TaWSi2C4 (P2221) (2 + 2 superlattice) was studied in PET-OMAD-S (machine-learned potential), where its K0 equals 216 GPa. Within PBE+D3(BJ), Al2SbAs (P-4m2) (1 + 1 superlattice) is found to have a K0 of 63 GPa. Fe4CoCuNi2 (P4/mmm) (1 + 1 superlattice) was studied in EAM (force field), where its K0 equals 136 GPa. Ti4CoNiCu2 (P4mm) (superlattice, 1/1 stacking) was studied in PET-OMat-S (machine-learned potential), where its K0 equals 136 GPa. FePdNiPt (P4/mmm) (superlattice, 1/1 stacking) was studied in MACE-MPA-0 (machine-learned potential), where its K0 equals 199 GPa. Within PET-OMat-S (machine-learned potential), Pd2SiGe (P2_1/c) (superlattice, 2/2 stacking) is found to have a K0 of 130 GPa. Within PBE+D3(BJ), HfZrS2Se2 (P3m1) (superlattice, 2/2 stacking) is found to have a K0 of 38 GPa. Within SevenNet-0+D3(BJ) (machine-learned potential), SnTiSe4 (I-4) (remark: doubtful: it relaxed to a cell whose proportions differ from the given one's by over 8%) is found to have a K0 of 29 GPa. Within PET-OMat-S (machine-learned potential), Co3SiGe (P3m1) (superlattice, 2/2 stacking) is found to have a K0 of 175 GPa. YCu2SiGe (I4mm) was studied in SevenNet-l3i5 (machine-learned potential), where its K0 equals 106 GPa. Within PET-OMat-S (machine-learned potential), Ni2SeS (P-3m1) (superlattice, 2/2 stacking) is found to have a K0 of 118 GPa. BaSrCuO2Br (R3m) (superlattice, 1/1 stacking) was studied in MACE-MPA-0+D3(BJ) (machine-learned potential), where its K0 equals 44 GPa.